When a neutral Ge-on-Mg antisite defect (GeMg) in Mg$_{2}$GeSi$_{2}$O$_{8}$ (C2/m, No. 12) (26-atom simulation cell) is calculated with mBJ, the computed widest gap near the Fermi level is 2.779 eV and the computed gap between filled and empty levels is 2.779 eV.